Calculated properties

[RPBE//r²SCAN+rVV10] Nb(110) with 0.8 F/nm² on the terrace, etch step *NbF3 + *F → NbF4(g) (the Nb is an adatom, and takes F from the terrace), 1.23 nm² surface cell (remark: not checked against measurements; the open-shell product is less sure): desorption energy of the gaseous product = 2.12 eV
[ωB97M-V//r²SCAN+rVV10 with a CCSD(T) cluster correction] OH-covered SiO2 (101) surface (α-cristobalite model) with 4.9 (Si-O)3Si-OH groups per nm², etch step (*O)2(*S)SiF + HF(g) + NH3(g) → (*O)(*S)SiF2 + *OH + NH3(g) (HF breaking the Si-O back bond, with NH3 as the proton's relay; S in place of one of the site's O neighbours), 1.63 nm² surface cell (remark: not checked against measurements; a better way to the gas may need less; the product is barely a minimum): desorption energy of the gaseous product = 0.47 eV
[rev-vdW-DF2//r²SCAN+rVV10] GaF3(01-12) carrying one additional GaF3 formula unit, ligand transfer F* + SiCl4 → Cl* + SiFCl3, which hands Cl to the added Ga atom (originally bonded to 6 F), 2.01 nm² surface cell (remark: not checked against measurements; includes a rearrangement after desorption; the product has a lower form): desorption energy of the gaseous product = -0.42 eV
[rev-vdW-DF2//r²SCAN+rVV10] clean GaP(110), etch step *PH2 + *PH → *P + PH3(g) (PH3 forming from PH2 and a neighbouring PH; once the site has reacted with 3 HCl), 1.25 nm² surface cell (remark: not checked against measurements; a better way to the gas may need less; the product's form varies between like surfaces): desorption energy of the gaseous product = 0.87 eV
[HSE06-D3(BJ)//r²SCAN+rVV10] MgCl2(10-14), ligand transfer Cl* + SiI(CH3)3 → I* + SiCl(CH3)3, which hands I to a top Mg atom (originally bonded to 5 Cl), 1.56 nm² cell (remark: not checked against measurements; includes a rearrangement after desorption): desorption energy of the gaseous product = 0.09 eV
[rev-vdW-DF2//r²SCAN+rVV10] hydroxylated anatase TiO2(001), with 4.7 terminal OH per nm², etch step *Ti + *OH + HI(g) → *Ti-I + H2O(g) (HI turning OH into H2O), 1.28 nm² cell (remark: not checked against measurements; a better way to the gas may need less): desorption energy of the gaseous product = 1.61 eV
[rev-vdW-DF2//r²SCAN+rVV10] amorphous Al2O3 surface with an OH density of 7.2 nm⁻², etch step *Al + *OH + HI(g) → *Al-I + H2O(g) (HI turning OH into H2O), 1.11 nm² surface cell (remark: not checked against measurements; a better way to the gas may need less; one patch of a glass that a learned potential made; other bonds change too; the surface is metastable, as it has a lower form): desorption energy of the gaseous product = 0.55 eV
[rev-vdW-DF2//r²SCAN+rVV10] β-Si3N4(0001) terminated with 6.0 NH2/nm² and 6.0 NH/nm², etch step (*N)2SiF2 + HF(g) + NH3(g) → (*N)SiF3 + *NH + NH3(g) (HF breaking the Si-N back bond, with NH3 as the proton's relay; once the site has reacted with 1 HF; the site also has a dative bond to *NH2), 1.50 nm² surface cell (remark: not checked against measurements; a better way to the gas may need less): desorption energy of the gaseous product = 0.35 eV
[rev-vdW-DF2//r²SCAN+rVV10] Si(111) terminated with one F per outermost Si atom, etch step (*Si)3Si• + PF5(g) → (*Si)3SiF + PF4(g) (the dangling bond taking F from PF5), 1.15 nm² surface cell (remark: not checked against measurements): desorption energy of the gaseous product = 0.15 eV
[rev-vdW-DF2//r²SCAN+rVV10] otherwise clean 2×1-reconstructed Ge(001) with the first atom's dimer partner replaced by one Ga atom, reaction H* + H* → H2(g) (recombinative desorption) at neighbouring atoms of two dimers in one row (Ge-H and Ge-H), 2.56 nm² surface cell (remark: not checked against measurements; includes a rearrangement after desorption): desorption energy of the gaseous product = -0.06 eV
[r²SCAN+rVV10] NH2/OH/NH-terminated a-Si2N2O (1.7, 3.4 and 3.4 groups/nm², respectively), etch step (*NH)(*O)SiF2 + HF(g) + NH3(g) → (*NH)SiF3 + *OH + NH3(g) (HF breaking the Si-O back bond, with NH3 as the proton's relay; once the site has reacted with 1 HF), reactive Si, pre-reaction bond lengths F 1.58, F 1.60, O 1.62, N 1.68 Å, 1.62 Å bond broken, 1.18 nm² supercell (remark: not checked against measurements; a better way to the gas may need less; its edge-sharing tetrahedra may be unusually reactive; one patch of a glass that a learned potential made; one site of one small amorphous model; the surface is metastable, as it has a lower form): desorption energy of the gaseous product = 0.30 eV